Calculated properties

formula & symmetry & system & theory & result \\
\hline
tetragonal AgZn2GaO4 & I-42m, No. 121 & - & HSE06 & theoretical band gap 1.63 eV \\
MnV5O12 & P2/c & - & HSE06, on the structure from r2SCAN+U & electronic permittivity 7.59 \\
orthorhombic Co2NiInSn2 & Cmmm, No. 65 & - & r²SCAN & volume 17.1 Å³/atom \\
hexagonal LiWN2 & P63/mmc, No. 194 & start: r²SCAN & G0W0@r2SCAN & lifetime of electrons at 2 eV by G0W0 1.2 fs; inelastic mean free path of electrons at 2 eV by G0W0 0.6 nm; lifetime of holes at 2 eV by G0W0 2.8 fs; inelastic mean free path of holes at 2 eV by G0W0 1.1 nm; inelastic mean free path of electrons at 5 eV by G0W0 0.5 nm \\